DFT results

| Formula | Symmetry | Case | experiment | Functional | Computed bandgap energy [eV] |
|---|---|---|---|---|---|
| orthorhombic Mg2TlAlCl8 | Cmmm | at 1.5 GPa | - | HSE06@PBE | 2.81 |
| trigonal Ga5AlN3Sb3 | P3m1 | - | - | PBE | 0.00 |
| tetragonal CaF2 | P42/mnm | (001)-plane biaxial strain: +3.6% | unstrained CaF2 (Fm-3m): band gap 12.6 eV | HSE06@PBE | 8.83 |
| cubic Ga3O4 | Fd-3m | under uniaxial strain of +1.6% in the [001] direction, other dimensions fixed | - | r2SCAN | 0.00 |